Simulation summary

When the reaction N-SiHCl2* + NH2 → N-SiCl2* + NH3 (hydrogen abstraction by a radical; following N-H* + SiHCl3 → N-SiHCl2* + HCl; the grafted Si is bonded to one NH of the surface) on NH2/NH-terminated β-Si3N4(0001) (6.0 and 6.0 nm⁻², respectively) (in-plane supercell area of 1.50 nm²) is calculated with r²SCAN+rVV10, the N-H distance at the transition state (a bond that the reaction forms) is 1.59 Å, the Si-H distance at the transition state (a bond that the reaction breaks) is 1.56 Å and the lower bound on the transition state's imaginary frequency is 427 cm-1.